DFT results

Q: What does r2SCAN give for Cd2O6PoRb2 (space group C2/m, monoclinic)?
A: The mean electron effective mass is 0.51 electron masses.

Q: What does r²SCAN+rVV10 give for Cl8H2Np (space group C2/m, monoclinic)?
A: The mean electron effective mass is 19.00 electron masses.

Task: estimate the r²SCAN+U result for Mn3Sn(PO4)6 (space group P1).
Answer: mean electron effective mass 32.00 electron masses

Task: estimate the r²SCAN+rVV10 result for NpRb2Se6U (space group Fm-3m, cubic).
Answer: mean electron effective mass 8.00 electron masses